Relaxed structures from a DFT study of ZnO (P63mc); wurtzite structure, in uniaxial strain normal to (0001)

They can include metastable forms, forms that only their symmetry keeps from distorting, and reference structures, such as a clean host or a free molecule. Many lattices were held, and may come from another functional.

The crystal (ZnO), relaxed in r2SCAN with its uniaxial tensile strain held at 1.2% and no other strain:
{"group": "P6_3mc", "cell": {"a": 3.24, "c": 5.279}, "sites": [["O", "2b", "1/3", "2/3", 0.3769], ["Zn", "2b", "1/3", "2/3", 0.0001]]}

The crystal (ZnO), relaxed in r2SCAN with its uniaxial tensile strain held at 3% and no other strain:
{"group": "P6_3mc", "cell": {"a": 3.24, "c": 5.373}, "sites": [["O", "2b", "1/3", "2/3", 0.375], ["Zn", "2b", "1/3", "2/3", 0.002]]}

The crystal (ZnO), relaxed in r2SCAN with its uniaxial tensile strain held at 6% and no other strain:
{"group": "P6_3mc", "cell": {"a": 3.24, "c": 5.53}, "sites": [["O", "2b", "1/3", "2/3", 0.3726], ["Zn", "2b", "1/3", "2/3", 0.0044]]}

The crystal (ZnO), relaxed in r2SCAN with its uniaxial tensile strain held at 9% and no other strain:
{"group": "P6_3mc", "cell": {"a": 3.24, "c": 5.686}, "sites": [["O", "2b", "1/3", "2/3", 0.371], ["Zn", "2b", "1/3", "2/3", 0.006]]}

The crystal (ZnO), relaxed in r2SCAN with its uniaxial tensile strain held at 12% and no other strain:
{"group": "P6_3mc", "cell": {"a": 3.24, "c": 5.843}, "sites": [["O", "2b", "1/3", "2/3", 0.3725], ["Zn", "2b", "1/3", "2/3", 0.0045]]}

The crystal (ZnO), relaxed in r2SCAN with its uniaxial tensile strain held at 15% and no other strain:
{"group": "P6_3mc", "cell": {"a": 3.24, "c": 5.999}, "sites": [["O", "2b", "1/3", "2/3", 0.3783], ["Zn", "2b", "1/3", "2/3", 0.9987]]}

The crystal (ZnO), relaxed in r2SCAN with its uniaxial tensile strain held at 18% and no other strain:
{"group": "P6_3mc", "cell": {"a": 3.24, "c": 6.156}, "sites": [["O", "2b", "1/3", "2/3", 0.4006], ["Zn", "2b", "1/3", "2/3", 0.9764]]}

The crystal (ZnO), relaxed in r2SCAN with its uniaxial tensile strain held at 13.5% and no other strain:
{"group": "P6_3mc", "cell": {"a": 3.24, "c": 5.921}, "sites": [["O", "2b", "1/3", "2/3", 0.3748], ["Zn", "2b", "1/3", "2/3", 0.0022]]}

The crystal (ZnO), relaxed in PBEsol with its uniaxial tensile strain held at 1.2% and no other strain:
{"group": "P6_3mc", "cell": {"a": 3.231, "c": 5.28}, "sites": [["O", "2b", "1/3", "2/3", 0.3764], ["Zn", "2b", "1/3", "2/3", 0.0006]]}

The crystal (ZnO), relaxed in PBEsol with its uniaxial tensile strain held at 3% and no other strain:
{"group": "P6_3mc", "cell": {"a": 3.231, "c": 5.374}, "sites": [["O", "2b", "1/3", "2/3", 0.3746], ["Zn", "2b", "1/3", "2/3", 0.0024]]}

The crystal (ZnO), relaxed in PBEsol with its uniaxial tensile strain held at 6% and no other strain:
{"group": "P6_3mc", "cell": {"a": 3.231, "c": 5.53}, "sites": [["O", "2b", "1/3", "2/3", 0.3721], ["Zn", "2b", "1/3", "2/3", 0.0049]]}

The crystal (ZnO), relaxed in PBEsol with its uniaxial tensile strain held at 9% and no other strain:
{"group": "P6_3mc", "cell": {"a": 3.231, "c": 5.687}, "sites": [["O", "2b", "1/3", "2/3", 0.3708], ["Zn", "2b", "1/3", "2/3", 0.0062]]}

The crystal (ZnO), relaxed in PBEsol with its uniaxial tensile strain held at 12% and no other strain:
{"group": "P6_3mc", "cell": {"a": 3.231, "c": 5.843}, "sites": [["O", "2b", "1/3", "2/3", 0.3722], ["Zn", "2b", "1/3", "2/3", 0.0048]]}

The crystal (ZnO), relaxed in PBEsol with its uniaxial tensile strain held at 15% and no other strain:
{"group": "P6_3mc", "cell": {"a": 3.231, "c": 6.0}, "sites": [["O", "2b", "1/3", "2/3", 0.3794], ["Zn", "2b", "1/3", "2/3", 0.9976]]}

The crystal (ZnO), relaxed in PBEsol with its uniaxial tensile strain held at 18% and no other strain:
{"group": "P6_3mc", "cell": {"a": 3.231, "c": 6.156}, "sites": [["O", "2b", "1/3", "2/3", 0.4032], ["Zn", "2b", "1/3", "2/3", 0.9738]]}

The crystal (ZnO), relaxed in PBEsol with its uniaxial tensile strain held at 13.38% and no other strain:
{"group": "P6_3mc", "cell": {"a": 3.231, "c": 5.915}, "sites": [["O", "2b", "1/3", "2/3", 0.3744], ["Zn", "2b", "1/3", "2/3", 0.0026]]}

The crystal (ZnO), relaxed in RPBE with its uniaxial tensile strain held at 1.2% and no other strain:
{"group": "P6_3mc", "cell": {"a": 3.32, "c": 5.42}, "sites": [["O", "2b", "1/3", "2/3", 0.3768], ["Zn", "2b", "1/3", "2/3", 0.0002]]}

The crystal (ZnO), relaxed in RPBE with its uniaxial tensile strain held at 3% and no other strain:
{"group": "P6_3mc", "cell": {"a": 3.32, "c": 5.516}, "sites": [["O", "2b", "1/3", "2/3", 0.3752], ["Zn", "2b", "1/3", "2/3", 0.0018]]}

The crystal (ZnO), relaxed in RPBE with its uniaxial tensile strain held at 6% and no other strain:
{"group": "P6_3mc", "cell": {"a": 3.32, "c": 5.677}, "sites": [["O", "2b", "1/3", "2/3", 0.3736], ["Zn", "2b", "1/3", "2/3", 0.0034]]}

The crystal (ZnO), relaxed in RPBE with its uniaxial tensile strain held at 9% and no other strain:
{"group": "P6_3mc", "cell": {"a": 3.32, "c": 5.838}, "sites": [["O", "2b", "1/3", "2/3", 0.3742], ["Zn", "2b", "1/3", "2/3", 0.0028]]}

The crystal (ZnO), relaxed in RPBE with its uniaxial tensile strain held at 12% and no other strain:
{"group": "P6_3mc", "cell": {"a": 3.32, "c": 5.998}, "sites": [["O", "2b", "1/3", "2/3", 0.3799], ["Zn", "2b", "1/3", "2/3", 0.9971]]}

The crystal (ZnO), relaxed in RPBE with its uniaxial tensile strain held at 10.5% and no other strain:
{"group": "P6_3mc", "cell": {"a": 3.32, "c": 5.918}, "sites": [["O", "2b", "1/3", "2/3", 0.3759], ["Zn", "2b", "1/3", "2/3", 0.0011]]}

The crystal (ZnO), relaxed in RPBE with its uniaxial tensile strain held at 15% and no other strain:
{"group": "P6_3mc", "cell": {"a": 3.32, "c": 6.159}, "sites": [["O", "2b", "1/3", "2/3", 0.4041], ["Zn", "2b", "1/3", "2/3", 0.9729]]}

The crystal (ZnO), relaxed in RPBE with its uniaxial tensile strain held at 11.13% and no other strain:
{"group": "P6_3mc", "cell": {"a": 3.32, "c": 5.952}, "sites": [["O", "2b", "1/3", "2/3", 0.3775], ["Zn", "2b", "1/3", "2/3", 0.9995]]}
